First-principles data

Task: estimate the GGA-PBEsol result for Al2Fe9Ge in P-3m1, no. 164.
Answer: theoretical density 7.480 g/cc, average distance from each atom to its closest neighbor 2.535 angstrom, unit-cell parameter a 5.087 angstrom, lattice constant c 6.232 angstrom and ⟨dNN⟩ (Ge site, 12-fold coordination) 2.543 angstrom

Task: estimate the GGA-PBEsol result for Sn8PdNi in C222, no. 21.
Answer: average volume per atom 22.9 Å³ per atom